When Ca2IrO4 (Pbca) is calculated with DFT (r2SCAN), the electrons per atom (filled shells, Ir 5d) is 6.7, the band centre from the valence band top (filled shells, Ir 5d) is -3.51 eV, the electrons per atom (filled shells, O 2p) is 5.1 and the band centre from the valence band top (filled shells, O 2p) is -3.80 eV.

When CaGeO2(OH)2 (Cc) is calculated with DFT (r2SCAN), the electrons per atom (filled shells, H 1s) is 0.3 and the band centre from the valence band top (filled shells, H 1s) is -5.91 eV.

When orthorhombic TiRuGe (Ima2, orthorhombic) is calculated with DFT (r2SCAN), the electrons per atom (filled shells, Ge 4p) is 3.0 and the band centre from the Fermi level (filled shells, Ge 4p) is -3.84 eV.

When monoclinic Sr2InSbO6 (C2/m, monoclinic) is calculated with DFT (r2SCAN), the electrons per atom (filled shells, In 5s) is 0.5, the band centre from the valence band top (filled shells, In 5s) is -5.36 eV, the electrons per atom (filled shells, In 5p) is 0.7, the band centre from the valence band top (filled shells, In 5p) is -3.23 eV, the electrons per atom (filled shells, Sb 5s) is 0.7 and the band centre from the valence band top (filled shells, Sb 5s) is -7.54 eV.